{"compound": "grain-boundary diffusion of C along the (10-13)[1-210] symmetric tilt boundary of hcp Ru", "method": "RPBE", "remark": "the same calculation in r2SCAN missed its lab check", "solute segregation energy from the preferred site in bulk ruthenium (negative for binding) [eV]": -1.19}
{"compound": "Ti diffusion along the coincidence interface of Ru(0001) with two sheets of graphene", "system": "13 surface cells on 16 of graphene, rotated 13.9°, with graphene strained by -1% and -1%", "method": "rev-vdW-DF2", "remark": "the same calculation in r2SCAN missed its lab check; an idealized interface", "solute segregation energy from the preferred site in bulk ruthenium (negative for binding) [eV]": -0.93}
{"compound": "O diffusion along the coincidence interface of Ru(0001) with Ta-terminated WC-type TaN(0001)", "system": "commensurate 16:13 interface supercell, rotated 13.9°, TaN strained 2.2%/2.2%", "method": "PBEsol", "remark": "the same calculation in r2SCAN missed its lab check; an idealized interface", "solute segregation energy from the preferred site in bulk ruthenium (negative for binding) [eV]": -3.81}
{"compound": "H diffusion along the coincidence interface of Ru(0001) with Ti(0001)", "system": "16:13 coincidence cell, rotation angle 13.9°, Ti strained by 2.2% and 2.2%", "method": "PBEsol", "remark": "the same calculation in r2SCAN missed its lab check; an idealized interface; metastable, as the host can rebuild around the defect; the defect probably lies lower away from the interface", "solute segregation energy from the preferred site in bulk ruthenium (negative for binding) [eV]": -0.50}
{"compound": "C diffusion along the coincidence interface of Ru(0001) with β-Si3N4(0001)", "system": "commensurate 25:3 interface supercell, rotated 30°, Si3N4 strained 2.6%/2.6%", "method": "PBEsol", "remark": "the same calculation in r2SCAN missed its lab check; an idealized interface", "solute segregation energy from the preferred site in bulk ruthenium (negative for binding) [eV]": -1.19}
{"compound": "O diffusion along the coincidence interface of Ru(0001) with O-terminated α-quartz SiO2(0001)", "system": "commensurate 13:4 interface supercell, rotated 13.9°, SiO2 strained -0.9%/-0.9%", "method": "PBEsol", "remark": "the same calculation in r2SCAN missed its lab check; an idealized interface; some host atoms leave their sites in the lowest form", "solute segregation energy from the preferred site in bulk ruthenium (negative for binding) [eV]": -3.62}